Calculated properties

With r2SCAN, we obtain for L12 TiPd$_3$ (space group Pm$\bar{3}$m) a first-neighbor distance r(Ti–Pd) of 2.75 Å.
Calculations on CsLiZn$_2$H$_6$ (space group C2/c) with r2SCAN yield a first-neighbor distance r(Zn–H) of 1.57 Å, a first-neighbor distance r(Li–H) of 1.82 Å and a first-neighbor distance r(Cs–H) of 3.02 Å.
With r2SCAN+rVV10, we obtain for SrCdCl4 (space group I41/a) a first-neighbor distance r(Cd–Cl) of 2.49 Å and a first-neighbor distance r(Sr–Cl) of 2.96 Å.
Calculations on Sc$_3$Ni$_2$Pd (space group P4/mmm) with r2SCAN yield a first-neighbor distance r(Sc–Ni) of 2.73 Å and a first-neighbor distance r(Sc–Pd) of 2.83 Å.